formula & case & method & remark & log10[uptake rate on W(110) / uptake rate on SiO2] at 150 °C & log10[uptake rate on W(110) / uptake rate on SiO2] at 250 °C & log10[uptake rate on W(110) / uptake rate on SiO2] at 350 °C \\
\hline
pristine W(110) compared to a-SiO2 with a surface OH density of 4.1 per nm² & initial uptake of (cyclopentadienyl)tris(dimethylamido)hafnium after the inhibitor 1,2,4-triazole (100 Pa; a full layer wherever it stays), precursor at 10 Pa & transition-state theory on r2SCAN+rVV10 (no better than guessing on published processes) & this method missed its lab check on sticking probabilities; first steps on ideal surfaces, not a film's selectivity; one patch of a glass that a learned potential made; the slab has a lower form; this approach missed its lab check on selectivity; uptake on W(110) is rough & -5.2 & -6.3 & -7.0 \\